Calculated properties

We ran PBE on orthorhombic GaAl2P3 in Cmcm and found that its ΔH_f is -0.25 eV/atom.
When monoclinic As2Se3 in C2/m is calculated with PBE+D3(BJ) (remark: without LO-TO splitting), the highest Γ-point phonon frequency is 241 cm-1.
When MnFe3N in Pm-3m is calculated with TPSS, the D(E) averaged from about 0.2 eV below to about 0.2 eV above E_F is 0.596 states/eV per atom, the spin polarization P close to the Fermi level is -43.46 % and the largest atomic spin magnetic moment is 3.650 μ_B.
When ZrTiO4 in I-4m2 (+2% biaxial strain in the (001) plane) is calculated with PBE, the E(ε) − E(0) is 7.919 meV atom⁻¹ and the mean in-plane stress (negative in compression) is 4.893 GPa.
We ran PBEsol on rhombohedral RhCo in R-3m and found that its volume is 12.1 Å³/atom.
When orthorhombic Tl2NiSi2O6 in Fdd2 is calculated with PBE+U, the ΔH_f is -2.23 eV/atom.
When Rh2O3 in R-3c is calculated with PBE, the hole effective mass (harmonic mean over directions) is 2.233 m_0.
When SbAsP2 in P1 is calculated with MACE-MPA-0+D3(BJ) (machine-learned potential) (remark: without LO-TO splitting), the highest Γ-point phonon frequency is 275 cm-1.
Experiment gives unstrained MoN (hexagonal) a density of 9.2 g/cm³ (298 K). When NiAs-type MoN in P6_3/mmc (ε_biax = +0.75% in the (11-20) plane) is calculated with r2SCAN, the a-axis lattice constant is 2.866 Å, the lattice parameter c is 5.718 Å, the density ρ is 9.041 g cm⁻³, the average nearest-neighbor distance is 2.182 Å, the shortest bond length from N to its first coordination sphere is 2.182 Å and the maximum first-shell N–neighbour separation r_max is 2.184 Å.
When rhombohedral MgGeSi2O6 in R3 is calculated with PBE, the ΔH_f is -2.29 eV/atom.
We ran PET-MAD-S 1.6 (machine-learned potential) on tetragonal SnSiGe2 in I-42d ((001) in-plane biaxial strain of -3%, no out-of-plane cell relaxation) (remark: without LO-TO splitting) and found that its highest Γ-point phonon frequency is 420 cm-1.
We ran vdW-DF-C09 on In2GaAlS6 in P-6m2 (at 1 GPa) and found that its calculated lowest direct band-gap energy E_dir is 0.177 eV.